Computed values

Calculations on monoclinic LiAgTaNbO6 (#5) with optB88-vdW yield a mean electron mass of 1.11 m_e.

Calculations on cubic K2AuSbCl6 (#225) with LAK (remark: doubtful: it includes the strain energy of another functional's geometry) yield an energy of formation of -1.3 eV/atom.

With HSE06@PBE, we obtain for monoclinic InGaAl2Se6 (#8) a theoretical band gap of 2.1 eV.

Calculations on cubic Li2S (#224) with r²SCAN+D3(BJ) yield a mean electron mass of 0.42 m_e.

With PBE+D3(BJ), we obtain for monoclinic Sn2S3Se (#8) (+1.5% (100) biaxial strain) a lattice constant a of 13.26 Å, a lattice constant b of 3.772 Å, a lattice constant c of 6.518 Å, a density of 4.819 g/cm³, a mean distance to the nearest neighbour of 2.621 Å and a shortest distance from Se to its first shell of neighbours of 2.709 Å.

With DFT (PBEsol), we obtain for monoclinic Ga3NPAs (#8) (-1% (001) biaxial strain) a volume of 17 Å³/atom.

Calculations on monoclinic Co2GeSi (#4) (-0.5% (001) biaxial strain) with DFT (PBEsol) yield an energy relative to the unstrained cell of 0.713 meV/atom and a mean in-plane stress, positive in tension of -1.824 GPa.

Calculations on CdCu2O3 (P3m1) with DFT (PBEsol) (remark: doubtful) yield a net moment of 0.1 μB/atom.